r²SCAN gives Cu_{Ti} in anatase titania (space group I4_1/amd, no. 141) (net spin 4 μB at charge +1 and 3 μB at charge 0) (remark: the same atoms are lower as another defect; such values missed their lab check) an effective phonon energy (charge +1, along the +1/0 configuration coordinate) of 31 meV, a relaxation energy (charge 0, from the geometry of charge +1) of 0.85 eV, a Huang Rhys factor (charge 0, from the geometry of charge +1) of 19, an effective phonon energy (charge 0, along the +1/0 configuration coordinate) of 36 meV and an emission width at 0 K (electron capture at charge +1) of 0.46 eV.
r²SCAN gives Cd on Zr's site in monoclinic ZrO2 (space group P21/c) (net spin 0 μB at charge 0 and 1 μB at charge -1) (remark: one charge is never the lowest (negative U); one vibration describes it poorly; such values missed their lab check) an effective phonon energy (charge 0, along the 0/-1 configuration coordinate) of 77 meV and an effective phonon energy (charge -1, along the 0/-1 configuration coordinate) of 25 meV.
DD-r²SCAN gives Si on Ga's site next to a vacancy of In in InGaZnO4 (space group P2/m) (with its cations ordered, on the In site with 6 O neighbours at a mean 2.19 Å, net spin 1 μB at charge +1 and 2 μB at charge 0, in a metastable form at charge +1 and 0) (remark: the same atoms are lower as another defect; may be a broken-symmetry spin state; one charge is never the lowest (negative U); such values missed their lab check) an effective phonon energy (charge +1, along the +1/0 configuration coordinate) of 21 meV, a relaxation energy (charge 0, from the geometry of charge +1) of 1.01 eV, a Huang Rhys factor (charge 0, from the geometry of charge +1) of 31, an effective phonon energy (charge 0, along the +1/0 configuration coordinate) of 28 meV and an emission width at 0 K (electron capture at charge +1) of 0.47 eV.